Q: What does r2SCAN meta-GGA give for the (100) surface plane of stannite-type CdCu2SiTe4 (9.1 Å thick) (remark: doubtful: the cells may differ in a second way, such as a distortion that only some of them made, so their differences needn't come from the stated change)?
A: The ionization energy is 5.22 eV.

Task: estimate the HSE06 hybrid DFT result for a Ba dopant on a La site (BaLa) in Pd4LaSe2 in P4_2/mnm (site fraction 1/4).
Answer: substitution energy 1.07 eV

Task: estimate the WC result for TiHfGe in I4/mmm.
Answer: density of states within about 0.2 eV of the Fermi level 0.899 states/eV per atom

Task: estimate the r2SCAN+SOC result for the (100) surface plane of In2AuBaSi in I4mm (9.2 Å thick).
Answer: density of states within about 0.2 eV of the Fermi level 0.635 states/eV per atom

Q: What does r2SCAN+rVV10 give for ZrTi2Te6 in P-31m?
A: The density of states within about 0.2 eV of the Fermi level is 0.393 states/eV per atom.

Task: estimate the r2SCAN meta-GGA result for TaCaAs2 in R-3m.
Answer: lattice constant a 3.786 Å and lattice constant c 20.39 Å

Task: estimate the MACE-MPA-0 (machine-learned potential) result for Co12W2NbTa in Fmm2.
Answer: formation energy -0.08 eV per atom

Q: What does r2SCAN+D4 give for a neutral As vacancy (VAs) (next to 3 Ga and 1 In) in Ga3InN2As2 in P3m1 (32-atom simulation cell)?
A: The theoretical gap between filled and empty levels is 0.000 eV.

Task: estimate the r2SCAN meta-GGA result for CuAgF6 in R-3 (remark: doubtful).
Answer: electron effective mass 2.14 electron masses

Task: estimate the SevenNet-0+D3(BJ) (machine-learned potential) result for the (100) surface of Ca2CuF8 in C2/m (13.3 Å film).
Answer: surface energy 0.65 J/m²

Q: What does SevenNet-l3i5 (machine-learned potential) give for the (100) surface plane of LaMgNO in Pca2_1 (11.4 Å thick)?
A: The surface energy is 0.81 J/m².

Task: estimate the r2SCAN+D3(BJ) result for a Br dopant on a Cl site (BrCl) (site 2 of 2) in HgTi2Cl4 in C2/m (doped with 6.25% bromine) (remark: doubtful: the cells may differ in a second way, such as a distortion that only some of them made, so their differences needn't come from the stated change).
Answer: lattice constant b 3.223 Å